First-principles data

DFT (PBEsol) run on Cd₃ZnS₂Se₂ [Cm, #8] finished: mean atomic volume = 24.8 Å³ per atom
HSE06@PBE run on Mg₃CdHg₂Zn₂Te₈ [C2, #5] finished: calculated VBM–CBM gap = 1.66 eV